Nb7Ir6 (R-3m), (10-11) surface, 8.9 Å film by DFT-r2SCAN -> mean distance to the nearest neighbour 2.632 Å, distance between the film's outermost nuclei 8.227 Å, shortest distance between two atoms 2.554 Å
IrCo4Al5 (P4/mmm), (110) surface, 4.1 Å film by DFT-r2SCAN -> mean distance to the nearest neighbour 2.438 Å, distance between the film's outermost nuclei 2.185 Å, shortest distance between two atoms 2.416 Å